{"compound": "CH3 adsorbed on Si-terminated NiSi2(111) precovered with 1.7 PF3 per nm²", "system": "1.15 nm² cell", "method": "RPBE//rev-vdW-DF2", "remark": "the same calculation in rev-vdW-DF2 missed its lab check on clean surfaces; an adsorbed state may be short-lived", "adsorption energy, with more negative values meaning stronger binding [eV]": -2.37, "E_ads − E_ads(clean surface), positive if weaker [eV]": -0.08}